Calculated properties

crystal & symmetry & functional & volume [Å^3/atom] \\
\hline
monoclinic NaZrPO5 & C2/c & DFT-r2SCAN & 12.8 \\